Calculated properties

When ZrCoNiZn intermetallic [#216] is calculated with DFT-LDA, the density of states within about 0.2 eV of the Fermi level is 0.808 states/eV per atom and the mean Fermi velocity is 3.235 10⁵ m/s.
We ran optB86b-vdW on CoSi [Pnma] (+0.5% uniaxial strain along [010]) and found that its density of states within about 0.2 eV of the Fermi level is 0.592 states/eV per atom.
We ran optB88-vdW on Hf2GaN (hafnium gallium nitride) [#160] (P = 10 GPa) and found that its density of states within about 0.2 eV of the Fermi level is 0.345 states/eV per atom and its mean Fermi velocity is 5.053 10⁵ m/s.
We ran LDA+U on Er2SbO2 [#139] and found that its density of states within about 0.2 eV of the Fermi level is 1.899 states/eV per atom, its spin polarisation near the Fermi level is -90.77 % and its largest spin moment on one atom is 2.691 μB.
When Zr4BN3 [#221] is calculated with mBEEF, the density of states within about 0.2 eV of the Fermi level is 0.300 states/eV per atom.
We ran r2SCAN+SOC on Zr3Ga5 intermetallic [#47] and found that its density of states within about 0.2 eV of the Fermi level is 0.455 states/eV per atom.
We ran AM05 on TiZrCSe [#160] and found that its density of states within about 0.2 eV of the Fermi level is 0.170 states/eV per atom and its mean Fermi velocity is 3.402 10⁵ m/s.
We ran LDA (VWN) on LiNi2Sb (lithium nickel antimonide) [#225] and found that its density of states within about 0.2 eV of the Fermi level is 0.556 states/eV per atom and its mean Fermi velocity is 5.641 10⁵ m/s.
We ran DFT-LDA on Hf4C2SbTe [P-6m2] and found that its density of states within about 0.2 eV of the Fermi level is 0.345 states/eV per atom.
We ran r2SCAN+SOC on Hf3NbN4 [P-6m2] and found that its density of states within about 0.2 eV of the Fermi level is 0.343 states/eV per atom.
When Ca4Ni intermetallic [#221] is calculated with r2SCAN meta-GGA, the density of states within about 0.2 eV of the Fermi level is 0.682 states/eV per atom, the Drude plasma energy (mean over directions) is 3.389 eV and the resistivity times mean free path, ρλ (mean over directions) is 21.79 10⁻¹⁶ Ω m².
When Ca3Pt4Zn [I4/mmm] is calculated with HSE12s, the density of states within about 0.2 eV of the Fermi level is 0.264 states/eV per atom.
When CaWO3 (calcium tungsten oxide) [#167] is calculated with MS-PBEl, the density of states within about 0.2 eV of the Fermi level is 0.427 states/eV per atom.
We ran PBEsol+SOC on delafossite PdCoO2 [R-3m] and found that its density of states within about 0.2 eV of the Fermi level is 0.198 states/eV per atom.
We ran vdW-DF on ScTaMo4 intermetallic [#216] and found that its density of states within about 0.2 eV of the Fermi level is 0.523 states/eV per atom.
When CrGa intermetallic [#63] is calculated with DFT-LDA, the density of states within about 0.2 eV of the Fermi level is 1.169 states/eV per atom, the mean Fermi velocity is 2.152 10⁵ m/s, the spin polarisation near the Fermi level is 22.06 % and the largest spin moment on one atom is 0.467 μB.
We ran SG4 on Sc5Co4Cu intermetallic [#123] and found that its density of states within about 0.2 eV of the Fermi level is 0.524 states/eV per atom.
When ZrTiMoLi intermetallic [#216] is calculated with GGA-PBEsol, the density of states within about 0.2 eV of the Fermi level is 0.721 states/eV per atom, the mean Fermi velocity is 3.828 10⁵ m/s, the shear modulus (Hill average) is 39.13 GPa, the Young's modulus (Hill average) is 105.8 GPa, the elastic constant C11 is 175.0 GPa and the elastic constant C12 is 90.50 GPa.
When NbV2B6 (niobium vanadium boride) [#191] is calculated with rMGGAC (remark: doubtful: the run may have ended in a false, metastable or unconverged electronic or spin state), the density of states within about 0.2 eV of the Fermi level is 0.438 states/eV per atom.
We ran HSE06 hybrid DFT on ordered Sn0.25Ge0.75 [#166] (+2% [11-20] uniaxial strain) and found that its density of states within about 0.2 eV of the Fermi level is 0.028 states/eV per atom, its energy relative to the unstrained cell is 3.265 meV/atom and its uniaxial stress, positive in tension is 2.012 GPa.
When trigonal BaSi2 [P-3m1] (-1.5% biaxial strain in the (10-10) plane) is calculated with GGA-PBEsol, the density of states within about 0.2 eV of the Fermi level is 0.386 states/eV per atom, the mean Fermi velocity is 5.838 10⁵ m/s, the energy relative to the unstrained cell is 3.898 meV/atom and the mean in-plane stress, positive in tension is -1.764 GPa.
When VPd2Au intermetallic [#123] (-1.5% [100] uniaxial strain) is calculated with DFT-LDA, the density of states within about 0.2 eV of the Fermi level is 0.864 states/eV per atom and the mean Fermi velocity is 4.246 10⁵ m/s.
We ran LDA+SOC on hexagonal SnNi3 (+0.8% (0001) biaxial strain) and found that its density of states within about 0.2 eV of the Fermi level is 0.604 states/eV per atom.
When ordered Y2P0.5As0.5Bi [#10] is calculated with vdW-DF-cx, the density of states within about 0.2 eV of the Fermi level is 0.177 states/eV per atom.